Calculated properties

Compound  Space group  System  Functional  Remark  Result
reaction 1/2 [Cu(iPr-amd)]2(g) + 1/2 [Al(N(CH3)2)3]2(g) → Cu(s) + Al(N(CH3)2)2(iPr-amd)(g) + CH3NCH2(g) + 1/2 H2(g)  -  iPr-amd: N,N'-diisopropylacetamidinate  ωB97M(2) with measured sublimation enthalpies  the same calculation in ωB97M-V missed its lab check  reaction enthalpy at 298 K 0.84 eV
gaseous CF3CF2CH3  -  name: 1,1,1,2,2-pentafluoropropane  G0W0@ωB97X-D3(BJ)//ωB97X-D3(BJ)  -  binding energy of occupied level 1 (counted from the highest, with levels of like energy grouped) 13.3 eV; binding energy of occupied level 2 (counted from the highest, with levels of like energy grouped) 14.9 eV; binding energy of occupied level 3 (counted from the highest, with levels of like energy grouped) 15.6 eV; binding energy of occupied level 4 (counted from the highest, with levels of like energy grouped) 15.7 eV; binding energy of occupied level 5 (counted from the highest, with levels of like energy grouped) 16.4 eV; binding energy of occupied level 6 (counted from the highest, with levels of like energy grouped) 16.6 eV
Si  #227  Cl_i at the core of the undissociated screw dislocation, Burgers vector 1/2⟨110⟩, line along ⟨110⟩, core structure: glide set, reconstructed with a double period, one defect per 15.4 Å of line  HSE06 on r²SCAN geometries  the same calculation in r2SCAN missed its lab check  binding energy to the dislocation (positive if they attract, Fermi level 0.22 eV above the valence band) 2.73 eV; binding energy to the dislocation (positive if they attract, Fermi level 0.95 eV above the valence band) 2.73 eV
the aqueous equilibrium [Bi(NH3)2(H2O)6]³⁺ + NH3 ⇌ [Bi(NH3)3(H2O)5]³⁺ + H2O  -  -  r²SCAN-D4/SMD//B3LYP-D4 with no outer waters  the same calculation in ωB97M-V/SMD missed its lab check; the method's mean absolute error on like measurements is 10.1 log units  log10 of the binding constant at 25 °C 4.0